CaMnSi2O6 (R-3) / SevenNet-l3i5 (machine-learned potential) / lowest q = 0 optical phonon frequency ν_opt (minus sign if imaginary) 125.4 1/cm
Ni1 Pt1 Sn2 (P-3m1) / DFT-HSE06 (remark: without LO-TO splitting) / top zone-centre optical mode 244 1/cm